Simulation summary

Formula  Space group  Case  Method  Remark  Surface energy γ [J/m^2]
In2GaP3  I-4m2  (100) surface, 8.1 Å film  DFT (PBE)  doubtful: it includes the strain energy of another functional's geometry  0.6
NbP2  C2/m  (100) surface plane, 15.4 Å thick layer  PET-MAD-S 1.6 (machine-learned potential)  -  2.2
rutile MgF2  P42/mnm  (001) surface plane, 6.0 Å thick layer  PET-MAD-S 1.6 (machine-learned potential)  -  1.1
MnCoPdNi  Pmm2  (110) surface plane, 4.2 Å thick layer  PET-OMat-S (machine-learned potential)  -  1.6
TaTiSi2  Cmmm  (100) surface plane, 8.9 Å thick layer  PET-OMat-S (machine-learned potential)  -  1.8
Pb3Sn  P63/mmc  (0001) surface plane, 8.5 Å thick layer  PW91  doubtful: it includes the strain energy of another functional's geometry  0.4
cubic BAs  F-43m  (110) surface plane, 15.3 Å thick layer  PBE+D3(BJ)  doubtful: it includes the strain energy of another functional's geometry  1.9
zinc-blende NbN  -  (110) surface plane, 10.1 Å thick layer  PET-OMat-S (machine-learned potential)  -  0.7
HfRuTiN3  Imm2  (010) surface plane, 6.2 Å thick layer  DFT (PBEsol)  -  1.3
hexagonal La2O3  P-3m1  (11-20) surface, 7.8 Å film  DFT (PBEsol)  -  1.1
HfOs  Pm-3m  (110) surface plane, 9.1 Å thick layer  DFT (PBE)  doubtful: it includes the strain energy of another functional's geometry  2.5
In3NPAs  Imm2  (100) surface, 4.0 Å film  revTPSS  doubtful: it includes the strain energy of another functional's geometry  0.5
VO2(R)  -  (001) surface plane, 5.7 Å thick layer  RPBE  doubtful: it includes the strain energy of another functional's geometry  0.7
L12 Ni3Mn  Pm-3m  (111) surface plane, 4.0 Å thick layer  PW91  doubtful: it includes the strain energy of another functional's geometry  2.3
trigonal BaSi2  P-3m1  (11-20) surface plane, 12.2 Å thick layer  DFT-LDA  doubtful: it includes the strain energy of another functional's geometry  0.7
FeCoNi2B2  Fmm2  (110) surface plane, 5.4 Å thick layer  SevenNet-0 (machine-learned potential)  -  2.3